DFT results

GGA-PBEsol run on PtPd3Ni2Si3 (space group Amm2), (010) surface, 15.8 Å film finished: work function Φ = 4.8 eV